DFT results

Crystal & Symmetry & Case & Method & Remark & Highest zone-center phonon [cm⁻¹] \\
\hline
ordered Hf₀.₅Zr₀.₂₅Ti₀.₂₅O₂ & P4̄2m, #111 & - & DFT (LDA) & without LO-TO splitting & 743 \\
tantalum tungsten carbide (TaWC₂) & P4/mmm, #123 & biaxial ε∥ = +2.4%, (001) plane & SevenNet-l3i5 (machine-learned potential) & without LO-TO splitting & 461 \\
ordered Na₀.₂₅Li₀.₇₅H & Pmmm, #47 & - & DFT-PBEsol & without LO-TO splitting & 1135 \\
Pt-Mg compound PtMg₂ & Fm3̄m, #225 & - & DFT-PBE & without LO-TO splitting & 268 \\
InAlN2 & P3m1 & - & DFT (LDA) & without LO-TO splitting & 721 \\
zinc tungsten oxide (ZnWO₃) & R3̄c, #167 & - & MACE-MPA-0 (machine-learned potential) & doubtful: it relaxed to a cell whose proportions differ from the given one's by over 8%; without LO-TO splitting & 499 \\
ordered Hf₀.₇₅Ti₀.₂₅C & Pm3̄m, #221 & - & DFT-PBEsol & without LO-TO splitting & 607 \\
platinum nickel silicide (PtNiSi) & F4̄3m, #216 & external pressure of 2.5 GPa & DFT-PBEsol & without LO-TO splitting & 287 \\